[hybrid DFT (HSE06)] Au2ZnAt4 in P-42m, substitutional Pt on the Au site (PtAu), on 1 of 8 sublattice sites (remark: doubtful: it includes the strain energy of another functional's geometry): ΔE_sub = 1.6 eV
[hybrid DFT (HSE06)] InGaAl4Sb4As2 in Cm: ρ_calc = 4.600 g/cm3, mean nearest-neighbour (NN) spacing = 2.572 angstrom, a-axis lattice constant = 22.30 angstrom, b-axis length = 4.287 angstrom, cell parameter along the c axis = 7.441 angstrom, interaxial angle β in the conventional cell = 109.4 degrees
[r²SCAN+rVV10] Hf7ZrFe2Ni2As4 in Cm: formation energy = -0.7 eV/atom
[MS-B86bl] In3PAsSb in P-4m2, neutral native P interstitial (P_i), supercell size: 24 atoms: computed occupied-unoccupied gap = 0.000 eV